DFT results

At the OFR2 level, an Ir_Si center in Co₃Si (P6₃/mmc, no. 194) (1/6 substitution) shows a N(E) within ~0.4 eV of EF of 1.325 states/eV per atom.

According to DFT-PBEsol, a neutral I vacancy in KSrBrI2 (Cmcm) (30-atom cell) has a net magnetic moment of the simulation cell (spin only) of 1 μ_B and a maximum atom-resolved spin moment of 0.060 μ_B.

At the DFT-PBEsol level, a thin film exposing the (101̄1) face of Co₂PtNi₂ (thickness ≈ 9 Å, indices referred to the ordered cell, Fe substituted for the outermost Co) shows an average nearest-neighbor distance of 2.408 angstrom, a thickness between the outermost atoms of 7.922 angstrom and a distance from a substituted site to the nearest host atom in the film of 2.368 angstrom.

According to DFT-PBEsol, the (110) surface of HfIrSn (F-43m) (8.9 Å film) has a N(E) within ~0.2 eV of EF of 0.959 states/eV per atom.